Calculated properties

Sr2Fe2BiAsN in Cm, 1 + 1 superlattice; PBEsol (remark: not the ground state; doubtful); average distance from As to its 3 nearest neighbors: 2.371 Å; average distance from Bi to its 3 nearest neighbors: 2.597 Å